DFT results

According to r2SCAN meta-GGA, InRb₂HCl₆ (Cm) has a r2SCAN gap without the coupling of 4.03 eV.
According to r2SCAN meta-GGA, lanthanum zinc indium selenide (LaZnInSe₃) (P2₁/m) has a r2SCAN gap without the coupling of 1.74 eV.
At the r2SCAN meta-GGA level, Rb2KWO3F3 (Fmm2) shows a r2SCAN gap without the coupling of 3.67 eV.
At the r2SCAN meta-GGA level, C₁₄H₂₀CaO₂ (Fdd2) shows a r2SCAN gap without the coupling of 4.23 eV.
At the r2SCAN meta-GGA level, barium cerium fluoride (Ba₂CeF₈) (C2/m) shows a r2SCAN gap without the coupling of 2.27 eV.
At the r2SCAN meta-GGA level, cesium potassium gold antimonide (Cs₃K₂AuSb₂) (R-3m) shows a r2SCAN gap without the coupling of 1.68 eV.
At the r2SCAN meta-GGA level, AgBSe₂ (P-1) shows a r2SCAN gap without the coupling of 1.77 eV.
According to r2SCAN meta-GGA, sodium calcium antimonide (NaCaSb) (P-62m) has a r2SCAN gap without the coupling of 1.33 eV.
At the r2SCAN meta-GGA level, cesium tin sulfide (CsSnS₃) (P-1) shows a r2SCAN gap without the coupling of 2.02 eV. Measurements on it find a band gap of 2.44 eV (triclinic).
According to r2SCAN meta-GGA, Y2ZrS5 (Cmcm) has a r2SCAN gap without the coupling of 1.99 eV.
At the r2SCAN meta-GGA level, barium hafnium oxide (Ba₆HfO₈) (Fm-3m) shows a r2SCAN gap without the coupling of 2.82 eV.
According to r2SCAN meta-GGA, C₁₄H₁₂Br₂O₂ (P-1) has a r2SCAN gap without the coupling of 2.65 eV.
At the r2SCAN meta-GGA level, barium strontium tungsten nitride (Ba₂SrWN₄) (Pmn2₁) shows a r2SCAN gap without the coupling of 1.76 eV.
At the r2SCAN meta-GGA level, cesium bromide (CsBr₂) (I4/mmm) shows a r2SCAN gap without the coupling of 2.11 eV.
According to r2SCAN meta-GGA, Ba4TeS3 (Cmmm) has a r2SCAN gap without the coupling of 2.12 eV.
According to r2SCAN meta-GGA, strontium copper hydride (SrCuH₃) (Cmc2₁) has a r2SCAN gap without the coupling of 1.41 eV.
At the r2SCAN meta-GGA level, rubidium calcium lead fluoride (Rb₂CaPbF₆) (Fm-3m) shows a r2SCAN gap without the coupling of 5.43 eV.
According to r2SCAN meta-GGA, C11H10N2O (Cc) has a r2SCAN gap without the coupling of 3.67 eV.
At the r2SCAN meta-GGA level, C₂₈H₃₂N₂O₄S₄ (P-1) shows a r2SCAN gap without the coupling of 3.64 eV.
At the r2SCAN meta-GGA level, KPH₂S₂ (C2/c) shows a r2SCAN gap without the coupling of 3.86 eV.
According to r2SCAN meta-GGA, potassium lead bromide (KPb₂Br₅) (P2₁/c) has a r2SCAN gap without the coupling of 3.48 eV. When it is measured, the band gap is 4.12 eV (monoclinic).
According to r2SCAN meta-GGA, Cs₄As₂O₅ (Cm) has a r2SCAN gap without the coupling of 3.16 eV.
At the r2SCAN meta-GGA level, barium scandium indium telluride (Ba₂ScInTe₅) (Cmc2₁) shows a r2SCAN gap without the coupling of 1.18 eV.
At the r2SCAN meta-GGA level, Mg₂Si₅N₈ (Cc) shows a r2SCAN gap without the coupling of 3.85 eV.